{"compound": "V3S4", "space_group": "P6_3/m", "system": "point defect Te(S) (4-fold site), 1 out of 16", "method": "DFT-HSE06", "remark": "doubtful: it includes the strain energy of another functional's geometry", "energy of substitution [eV]": 1.47}
{"compound": "TiTaCo4Pt2", "space_group": "Pmm2", "system": "neutral Co vacancy (site 3 of 4), 32-atom cell, from the pure elements", "method": "r2SCAN+rVV10", "remark": "doubtful", "formation energy [eV]": 2.21}
{"compound": "Ta3WMo8", "space_group": "Immm", "method": "DFT-r2SCAN", "V/N [Å³ per atom]": 16.2}
{"compound": "InGa4Al3Se8", "space_group": "P3m1", "system": "point defect In(Al)^{0} (site 3 of 3), calculated in a cell of 64 atoms", "method": "HSE06+D3", "average outward displacement of the defect's nearest neighbors [Å]": 0.135, "maximum host-atom displacement [Å]": 0.276}
{"compound": "(11-20)-oriented Li2HCl surface", "space_group": "R-3m", "system": "11.6 Å thick", "method": "DFT-PBEsol", "E_surf [J m-2]": 0.33}
{"compound": "NbRh3", "space_group": "Pm-3m", "system": "(311) surface, 4.6 Å film", "method": "DFT-r2SCAN", "E_surf [J m-2]": 2.77}
{"compound": "In2Ga4Te3Se3", "space_group": "Cm", "system": "sheet, 1 layer", "method": "rMS-RPBEl", "remark": "doubtful", "conduction band minimum below the vacuum level [eV]": 3.71}
{"compound": "NaMg2AlS4", "space_group": "I-42m", "system": "point defect In(Al), 1 out of 8", "method": "DFT-HSE06", "energy of substitution [eV]": 1.55}
{"compound": "Pt2CoAl3", "space_group": "P4/mmm", "method": "DFT-PBEsol", "density of states N(E) averaged over approximately EF ± 0.4 eV [states/eV per atom]": 0.450}
{"compound": "Ga5Al3P2As6", "space_group": "Pm", "system": "point defect Ga(P)^{0} (next to 2 Al and 2 Ga), 32-atom cell, μi = μi(pure element)", "method": "DFT-PBEsol", "remark": "doubtful", "formation energy [eV]": 2.50}
{"compound": "Ti2CoZn", "space_group": "P4/mmm", "system": "(110) surface, 6.3 Å film", "method": "r2SCAN+rVV10", "density of states N(E) averaged over approximately EF ± 0.2 eV [states/eV per atom]": 0.787, "spin polarisation in the vicinity of the Fermi level [%]": 19.94, "highest spin moment of any atom [μ_B]": 1.581}
{"compound": "CuIrS2", "space_group": "P21/m", "method": "DFT-HSE06", "theoretical electronic band gap [eV]": 1.87}
{"compound": "L10 NiPt", "space_group": "P4/mmm", "system": "Ge substituting for Pt, 1 in 16", "method": "DFT-r2SCAN", "density of states N(E) averaged over approximately EF ± 0.4 eV [states/eV per atom]": 0.926, "spin polarisation in the vicinity of the Fermi level [%]": -56.83, "total spin moment ms of the cell [μ_B]": 19.35, "highest spin moment of any atom [μ_B]": 0.980}
{"compound": "Nb2CoIrPb2", "space_group": "P-4m2", "method": "DFT-r2SCAN", "G_Hill [GPa]": 60.54, "polycrystalline Young's modulus (Hill) [GPa]": 161.5, "ΔE_mix vs. F-43m NbIrPb and F-43m NbCoPb [meV/atom]": 14.32, "Poisson's ratio (Voigt–Reuss–Hill average)": 0.334, "polycrystalline longitudinal elastic wave velocity vl [km/s]": 4.480, "shear sound speed (polycrystalline) [km/s]": 2.240}
{"compound": "NbNiSn", "space_group": "F-43m", "system": "point defect V(Ni)^{0}, calculated in a cell of 24 atoms", "method": "DFT-r2SCAN", "average outward displacement of the defect's nearest neighbors [Å]": -0.165, "maximum host-atom displacement [Å]": 0.448}
{"compound": "Ni2B", "space_group": "Fm-3m", "system": "neutral Ni vacancy, 24-atom cell", "method": "DFT-r2SCAN", "average outward displacement of the defect's nearest neighbors [Å]": 0.083, "maximum host-atom displacement [Å]": 0.138}
{"compound": "Mn7P4", "space_group": "P-6m2", "method": "DFT-PBEsol", "total magnetic moment per atom [Bohr magnetons per atom]": 1.07}
{"compound": "(100)-oriented InSnBi surface", "space_group": "I4mm", "system": "7.2 Å thick", "method": "DFT-r2SCAN", "remark": "doubtful", "density of states N(E) averaged over approximately EF ± 0.2 eV [states/eV per atom]": 0.319}
{"compound": "CsAgS3", "space_group": "C2/c", "system": "(010) surface, 12.9 Å film", "method": "DFT-PBEsol", "ionisation energy [eV]": 4.86}
{"compound": "Sc3HfCu2", "space_group": "P4/mmm", "system": "point defect Sc(Hf)^{0}, 24-atom cell, μi = μi(pure element)", "method": "DFT-r2SCAN", "formation energy [eV]": 0.07}
{"compound": "ordered Mg0.5Zn0.5Ag", "space_group": "Fm-3m", "system": "point defect Ga(Mg), 1 out of 8", "method": "DFT-PBEsol", "energy of substitution [eV]": 0.52}
{"compound": "(110)-oriented Rb2PdF3Br surface", "space_group": "Amm2", "system": "3.6 Å thick", "method": "DFT-HSE06", "remark": "doubtful: the cells may differ in a second way, such as a distortion that only some of them made, so their differences needn't come from the stated change", "ionisation energy [eV]": 6.29}
{"compound": "(001)-oriented Pt2Pd5 surface", "space_group": "C2/m", "system": "6.1 Å thick", "method": "WC", "WF [eV]": 4.73}
{"compound": "(010)-oriented Mn2Fe3Al3 surface", "space_group": "Immm", "system": "3.9 Å thick", "method": "DFT-PBEsol", "remark": "doubtful", "total magnetic moment per atom [Bohr magnetons per atom]": 0.50}